DFT results

| Formula | Case | Method | Remark | Energy of the transition state less that on the clean surface, both relative to the gas [eV] |
|---|---|---|---|---|
| reaction RuCp2* → Ru(Cp)* + (Cp)* on Ru(0001) precovered with 7.5 H per nm² | surface cell area 1.59 nm² | RPBE//rev-vdW-DF2 | DFT didn't follow the whole path; the clean surface's value is doubtful | 0.54 |
| the reaction MoF2* → MoF* + F* on Mo(110) precovered with 10.7 C per nm² | 1.12 nm² cell | r2SCAN+rVV10//rev-vdW-DF2 | the same calculation in rev-vdW-DF2 missed its lab check on clean surfaces' barriers; the layer has a lower arrangement that the search missed; the surface itself rearranges; the layer rearranges into a higher form than its reference, and a lower one may exist; may include a further rebuilding of the surface; the saddle is mainly another motion than the bond's breaking | -2.64 |